Computed values

crystal; space group; case; theory; remark; formation energy [eV]
Ga2AlAs3; Cm; neutral As vacancy defect (next to 1 Al and 3 Ga), 30-atom simulation cell, with respect to the elemental phases; LDA; doubtful: it includes the strain energy of another functional's geometry; 3.85
MgPb3O4; P4mm; neutral Pb vacancy defect (site 1 of 3), 32-atom simulation cell, with respect to the elemental phases; LDA; doubtful: it includes the strain energy of another functional's geometry; 4.56
TiNbRu4Al2; R-3m; neutral Ru vacancy defect (next to 4 Al, 3 Nb and 1 Ti), 32-atom simulation cell, with respect to the elemental phases; PBE; -; 2.30
ordered Ge0.5Si0.5O2; Cmmm; neutral Ge antisite on the Si site, -1.5% biaxial strain in the (001) plane ({001} in the parent tetragonal cell), 24-atom supercell, referenced to the pure elements; RPBE; doubtful: it includes the strain energy of another functional's geometry; 3.66
NbWV2O8; Cmm2; neutral vanadium vacancy defect (site 1 of 2), 24-atom simulation cell, with respect to the elemental phases; PBE; doubtful: it includes the strain energy of another functional's geometry; 2.90
Ga3P2As; I-4m2; neutral Ga vacancy defect (next to 2 As and 2 P), 30-atom simulation cell, with respect to the elemental phases; PBE; doubtful: it includes the strain energy of another functional's geometry; 3.17
Pb4S2SeTe; R3m; neutral S vacancy defect (site 2 of 2), -2% biaxial (0001) strain, 32-atom supercell, elemental reference states; PET-OMat-S (machine-learned potential); -; 2.04
Ga2NP; P3m1; neutral N antisite on the P site (site 2 of 3), 36-atom simulation cell, with respect to the elemental phases; PET-OMat-S+D3(BJ) (machine-learned potential); -; -0.75